{"compound": "substitutional Mn at the Ir site of the Σ5 (310)[001] symmetric tilt grain boundary in CsCl-type IrAl", "system": "substitutional at an Ir site 2.1 Å from the GB plane, one solute per 0.85 nm²", "method": "r2SCAN", "remark": "not checked against measurements", "energy of the segregated solute minus that of the solute on a substitutional site in bulk IrAl [eV]": 0.44}